Br3 Cl3 La1 Y1 (P3), 2/2 superlattice by DFT-PBEsol -> E_f -2.3 eV/atom
ordered Cd₀.₇₅Zn₀.₂₅S₀.₅Te₀.₅ (Pm) by DFT-PBEsol (remark: doubtful: it includes the strain energy of another functional's geometry) -> E_f -0.5 eV/atom